Calculated properties

## Ta₅Mo₄Mn (P4/mmm)
DFT (r2SCAN) results
formation energy: -0.2 eV/atom

## La₂PdAu₃ (Pmm2)
DFT (r2SCAN) results
permittivity at 633 nm (ε1): -2.9
permittivity at 633 nm (ε2): 8.1

## BaNi₉As₅ (P6₃/mmc)
DFT (r2SCAN) results
resistivity times mean free path along worst axis: 38.9 ×10⁻¹⁶ Ω m²

## TlMgVBr₆ (C2)
r2SCAN+U+rVV10 results
other spins edge below the valence band top: 0.01 eV
other spins edge above the conduction band bottom: 1.27 eV

## LaGaC (C2/m)
DFT (r2SCAN) results
elastic constant (C46): -11.3 GPa

## BaLaCuO₂(BO₃) (P4bm)
DFT (r2SCAN) results
mean Bader charge (Ba): 1.59 e
mean Bader charge (La): 2.17 e
mean Bader charge (Cu): 1.11 e
mean Bader charge (B): 2.40 e
mean Bader charge (O): -1.46 e

## Cs2Pd3S4 (P63/mmc)
r2SCAN+rVV10 results
formation energy: -0.9 eV/atom

## PbCrPuO6 (P-31c)
DFT (r2SCAN) results
formation energy: -2.1 eV/atom

## MoS2 (P63/mmc)
r2SCAN+rVV10 results
mean electron effective mass: 0.72 m_e
observed: MoS2 (P63/mmc): electron mass 0.85 m_e (approximate, electron-doped surface layer, density of order 1e13 cm-2, ARPES)

## MgSbS₂Cl (C2/m)
r2SCAN+rVV10 results
mean Bader basin volume (Mg): 5.6 Å³
mean Bader basin volume (Sb): 21.8 Å³
mean Bader basin volume (S): 26.8 Å³
mean Bader basin volume (Cl): 30.4 Å³

## RbGe (P4̄3n)
DFT (r2SCAN) results
nearest neighbours (Ge–Ge): 2.56 Å
nearest neighbours (Rb–Ge): 3.49 Å

## NaRaScSi₂O₇ (P2₁/m)
DFT (r2SCAN) results
electron density of states mass: 0.49 m_e
effective density of conduction states at 300 K: 8.6e+18 per cm³
distance to the next conduction band: 0.24 eV
hole mass: 2.7 m_e
hole density of states mass: 3.1 m_e
effective density of valence states at 300 K: 1.4e+20 per cm³

## cubic Laves phase TbAl₂
DFT (r2SCAN) results
electrons per atom (filled shells, Tb 5d): 2.3
band centre from the Fermi level (filled shells, Tb 5d): -1.87 eV
electrons per atom (filled shells, Al 3p): 2.2
band centre from the Fermi level (filled shells, Al 3p): -3.04 eV

## BiMnSe₂Br (C2/m)
r2SCAN+rVV10 results
net magnetic moment: 0.0 μB/atom

## Na₂Ca₃HfO₆ (C2/m)
DFT (r2SCAN) results
calculated least direct gap: 4.80 eV
calculated band gap with spin-orbit coupling: 4.55 eV

## Cd₃BeTe₄ (P4̄3m)
r2SCAN+rVV10 results
shear modulus: 17.6 GPa
Young's modulus: 46.8 GPa
Poisson ratio: 0.33
density: 5.71 g/cm³
hydrostatic bulk modulus: 46.4 GPa
universal anisotropy index: 0.68

## Ag6In2Sn (P-1)
DFT (r2SCAN) results
states at the Fermi level per eV per atom of its element (Ag 4d): 0.043
states at the Fermi level per eV per atom of its element (In 5s): 0.092
states at the Fermi level per eV per atom of its element (In 5p): 0.38
states at the Fermi level per eV per atom of its element (Sn 5s): 0.087
states at the Fermi level per eV per atom of its element (Sn 5p): 0.41

## SrCa₃Sn₂ (Pmc2₁)
r2SCAN shifted to the HSE06 gap results
refractive index at long wavelengths: 3.72
electronic permittivity: 13.9
refractive index at 589 nm: 4.10
birefringence at long wavelengths: 0.073
birefringence at 589 nm: 1.399
onset of direct absorption at 1 per μm: 0.95 eV

## WNi2Rh6 (C2/m)
DFT (r2SCAN) results
shear modulus: 132 GPa
Young's modulus: 341 GPa
Poisson ratio: 0.29
density: 12.8 g/cm³
hydrostatic bulk modulus: 270 GPa
universal anisotropy index: 0.58

## Ba₂InAsS₅ (Cmc2₁)
r2SCAN+rVV10 results
energy above hull: 50 meV/atom
cohesive energy: 4.24 eV/atom
density: 4.48 g/cm³

## Ba3Ga2Si2 (Immm)
DFT (r2SCAN) results
shear modulus: 24.6 GPa
Young's modulus: 60.7 GPa
Poisson ratio: 0.23
density: 4.71 g/cm³
hydrostatic bulk modulus: 37.7 GPa
universal anisotropy index: 0.61

## Y3Co3Ru (Cmcm)
DFT (r2SCAN) results
field gradient Vzz (Ru): -7.12 ×10²¹ V/m²
field gradient's asymmetry (Ru): 0.29
quadrupole coupling size (Ru): 79.2 MHz
highest NQR line (Ru): 23.4 MHz

## V₂CoPd (P4/mmm)
DFT (r2SCAN) results
mean Bader basin volume (V): 10.4 Å³
mean Bader basin volume (Co): 13.8 Å³
mean Bader basin volume (Pd): 17.1 Å³

## Cs₂Te₅ (Cmcm)
r2SCAN+rVV10 results
volume: 42 Å³/atom

## Au₃InSn₂ (I4/mmm)
DFT (r2SCAN) results
interband ε2 (0.5 eV): 59
interband ε2 (0.75 eV): 35
interband ε2 (1 eV): 25
interband ε2 (1.25 eV): 21
interband ε2 (1.5 eV): 24
interband ε2 (2 eV): 19

## LaPd₂Zn₅ (Immm)
DFT (r2SCAN) results
states at the Fermi level: 0.43 per eV per atom

## Ni₃Cu (P6₃/mmc)
DFT (r2SCAN) results
quadrupole coupling size (Cu): 5.69 MHz
highest NQR line (Cu): 2.84 MHz

## Zr₂TiAl₃ (P6₃/mmc)
DFT (r2SCAN) results
formation energy: -0.5 eV/atom

## Nb₆Mo₅Ru (Immm)
DFT (r2SCAN) results
shear modulus: 93.7 GPa
Young's modulus: 247 GPa
Poisson ratio: 0.32
density: 9.53 g/cm³
hydrostatic bulk modulus: 229 GPa
universal anisotropy index: 0.54

## RhSi₃As₂ (P1)
DFT (r2SCAN) results
gap slope with pressure: 28.3 meV/GPa
calculated gap slope with log volume: -3.17 eV
calculated least direct gap slope with log volume: -2.22 eV
hydrostatic bulk modulus: 112 GPa

## YPtZn3 (P21/m)
DFT (r2SCAN) results
formation energy: -0.6 eV/atom

## ZrNi₂Pt (I4̄m2)
DFT (r2SCAN) results
interband ε2 (0.5 eV): 38
interband ε2 (0.75 eV): 31
interband ε2 (1 eV): 27
interband ε2 (1.25 eV): 26
interband ε2 (1.5 eV): 24
interband ε2 (2 eV): 23